First-principles data

Pca2₁ Hf0.5Zr0.5O2 with 6.25% Sc on cation sites, compensated by vacancies on 1.56% of O sites, (111) film at +2% biaxial strain, one quasi-random Hf15Zr15Sc2O63 cell, uniform polarization reversal with the polar and spacer layers swapping roles by r2SCAN+rVV10 (remark: not checked against measurements) -> switching barrier 32.8 meV per formula unit, energy of the reversed state relative to the start, with the dopants left in place 4.5 meV per formula unit, spontaneous polarization (half the charge switched along c) 44.3 μC/cm², spontaneous polarization (normal to the film) 25.1 μC/cm²
Pca2₁ Hf0.5Zr0.5O2 with 6.25% Ga on cation sites, compensated by vacancies on 1.56% of O sites, (111) film at -1% biaxial strain, one quasi-random Hf15Zr15Ga2O63 cell, lowest unconstrained path found for polarization reversal in 32 formula units by DFT-PBEsol (remark: not checked against measurements) -> switching barrier 22.2 meV per formula unit
polar Pca2₁ orthorhombic ZrO2, (001) film at +1% biaxial strain, uniform polarization reversal with oxygen crossing the cation planes, through Pbcm by r2SCAN+rVV10 (remark: not checked against measurements) -> switching barrier 133.8 meV per formula unit, spontaneous polarization (half the charge switched along c) 67.9 μC/cm²
Pca2₁ HfO2 with 3.12% Ba on cation sites, compensated by vacancies on 1.56% of O sites, stress-free, one quasi-random Hf31BaO63 cell, lowest unconstrained path found for polarization reversal in 32 formula units by DFT-PBEsol (remark: not checked against measurements) -> switching barrier 54.2 meV per formula unit
Al- and Ta-codoped o-ZrO2 (Pca2₁), Al at 12.5% and Ta at 12.5% of the cation sublattice, stress-free, one quasi-random Zr24Al4Ta4O64 cell, lowest unconstrained path found for polarization reversal in 32 formula units by r2SCAN+rVV10 (remark: not checked against measurements) -> switching barrier 3.5 meV per formula unit
polar orthorhombic (Pca21) ZrO2 with La on 12.5% of the cation sites, Ge on 6.25% of the cation sites and compensating vacancies on 3.12% of the O sites, stress-free, one quasi-random Zr26La4Ge2O62 cell, lowest unconstrained path found for polarization reversal in 32 formula units by r2SCAN+rVV10 (remark: not checked against measurements; the polar phase is strongly distorted; a more distorted form of the stress-free polar phase is lower) -> switching barrier 86.3 meV per formula unit
polar orthorhombic (Pca21) ZrO2 with Ga on 3.12% of the cation sites and F on 1.56% of the anion sites, stress-free, one quasi-random Zr31GaO63F cell, uniform polarization reversal with oxygen crossing the cation planes, through Pbcm by HSE06 on r2SCAN+rVV10 geometries (remark: not checked against measurements) -> switching barrier 155.8 meV per formula unit
gadolinium-doped wurtzite Ga0.75Sc0.25N (16.7% of cation sites), stress-free, one quasi-random Ga28Sc12Gd8N48 cell, lowest unconstrained path found for polarization reversal in 48 formula units by r2SCAN+rVV10 (remark: not checked against measurements) -> switching barrier 60.2 meV per formula unit
polar orthorhombic (space group No. 29) Hf0.5Zr0.5O2 co-substituted with Al (6.25% of cation sites) and Si (3.12% of cation sites) plus compensating O-site vacancies (1.56% of O sites), stress-free, one quasi-random Zr15Hf14Al2SiO63 cell, uniform polarization reversal with the polar and spacer layers swapping roles by r2SCAN+rVV10 (remark: not checked against measurements; the polar phase is strongly distorted) -> switching barrier 25.9 meV per formula unit, energy of the reversed state relative to the start, with the dopants left in place 19.4 meV per formula unit, spontaneous polarization (half the charge switched along c) 32.8 μC/cm²
antimony-doped wurtzite AlN (16.7% of cation sites), stress-free, one quasi-random Al40Sb8N48 cell, lowest unconstrained path found for polarization reversal in 48 formula units by HSE06 on r2SCAN+rVV10 geometries (remark: not checked against measurements; the saddle is unconfirmed) -> switching barrier 39.9 meV per formula unit
lanthanum-doped wurtzite Al0.67Sc0.33N (16.7% of cation sites), stress-free, one quasi-random Al24Sc16La8N48 cell, lowest unconstrained path found for polarization reversal in 48 formula units by DFT (r2SCAN) (remark: not checked against measurements) -> switching barrier 33.0 meV per formula unit
lutetium-doped wurtzite Al0.67Sc0.33N (8.33% of cation sites), stress-free, one quasi-random Al28Sc16Lu4N48 cell, lowest unconstrained path found for polarization reversal in 48 formula units by HSE06 on r2SCAN+rVV10 geometries (remark: not checked against measurements) -> switching barrier 59.1 meV per formula unit
layer-ordered wurtzite AlN with Sc on 33.3% of cation sites, filling one basal plane after the next adjacent one, stress-free, Al32Sc16N48 cell, lowest unconstrained path found for polarization reversal in 48 formula units by DFT-PBEsol (remark: not checked against measurements) -> switching barrier 58.9 meV per formula unit
erbium-doped wurtzite GaN (25% of cation sites), stress-free, one quasi-random Ga36Er12N48 cell, lowest unconstrained path found for polarization reversal in 48 formula units by DFT (LDA) (remark: not checked against measurements) -> switching barrier 94.7 meV per formula unit
Pca2₁ Hf0.25Zr0.75O2 with an uncompensated oxygen-vacancy concentration of 3.12% of the O sublattice, stress-free, one quasi-random Zr24Hf8O62 cell, uniform polarization reversal with oxygen crossing the cation planes, through Pbcm by DFT (r2SCAN) (remark: not checked against measurements) -> switching barrier 136.9 meV per formula unit, energy of the reversed state relative to the start, with the dopants left in place 3.7 meV per formula unit, spontaneous polarization (half the charge switched along c) 66.5 μC/cm²
wurtzite AlN alloyed with Zn and Ta at 33.3% and 16.7% of the cation sites, respectively, stress-free, one quasi-random Al24Zn16Ta8N48 cell, lowest unconstrained path found for polarization reversal in 48 formula units by DFT (r2SCAN) (remark: not checked against measurements) -> switching barrier 36.7 meV per formula unit
lutetium-doped wurtzite GaN (16.7% of cation sites), (0001) film at -3% biaxial strain, one quasi-random Ga40Lu8N48 cell, lowest unconstrained path found for polarization reversal in 48 formula units by HSE06 on r2SCAN+rVV10 geometries (remark: not checked against measurements) -> switching barrier 100.3 meV per formula unit
Ca- and Ta-codoped o-ZrO2 (Pca2₁), Ca at 3.12% and Ta at 6.25% of the cation sublattice, stress-free, one quasi-random Zr29Ta2CaO64 cell, lowest unconstrained path found for polarization reversal in 32 formula units by DFT (r2SCAN) (remark: not checked against measurements) -> switching barrier 33.0 meV per formula unit
La- and Ta-codoped o-Hf0.5Zr0.5O2 (Pca2₁), La at 6.25% and Ta at 6.25% of the cation sublattice, stress-free, one quasi-random Hf14Zr14La2Ta2O64 cell, uniform polarization reversal through the tetragonal structure by HSE06 on r2SCAN+rVV10 geometries (remark: not checked against measurements) -> switching barrier 38.4 meV per formula unit
lutetium-doped wurtzite AlN (33.3% of cation sites), (0001) film at +3% biaxial strain, one quasi-random Al32Lu16N48 cell, lowest unconstrained path found for polarization reversal in 48 formula units by DFT (r2SCAN) (remark: not checked against measurements) -> switching barrier 40.4 meV per formula unit
Pca2₁ Hf0.5Zr0.5O2 with 18.8% Ga on cation sites, compensated by vacancies on 4.69% of O sites, stress-free, one quasi-random Hf13Zr13Ga6O61 cell, uniform polarization reversal with oxygen crossing the cation planes, through Pbcm by DFT (LDA) (remark: not checked against measurements) -> switching barrier 144.6 meV per formula unit, energy of the reversed state relative to the start, with the dopants left in place 2.1 meV per formula unit, spontaneous polarization (half the charge switched along c) 85.7 μC/cm²
Pca2_1 Hf0.5Zr0.5O2:W with 12.5% W and 6.25% charge-compensating vacancies, both on the cation sublattice, stress-free, one quasi-random Zr14Hf12W4O64 cell, uniform polarization reversal with the polar and spacer layers swapping roles by r2SCAN+rVV10 (remark: not checked against measurements; the polar phase is strongly distorted) -> switching barrier 52.7 meV per formula unit, energy of the reversed state relative to the start, with the dopants left in place 41.4 meV per formula unit, spontaneous polarization (half the charge switched along c) 42.0 μC/cm²
polar orthorhombic (Pca21) HfO2 with Mo on 6.25% of the cation sites and compensating vacancies on 3.12% of the cation sites, stress-free, one quasi-random Hf29Mo2O64 cell, lowest unconstrained path found for polarization reversal in 32 formula units by DFT-PBEsol (remark: not checked against measurements; the saddle is unconfirmed) -> switching barrier 42.7 meV per formula unit
layer-ordered wurtzite AlN with In on 16.7% of cation sites, filling one basal plane after the next adjacent one, stress-free, Al40In8N48 cell, lowest unconstrained path found for polarization reversal in 48 formula units by DFT (r2SCAN) (remark: not checked against measurements) -> switching barrier 95.1 meV per formula unit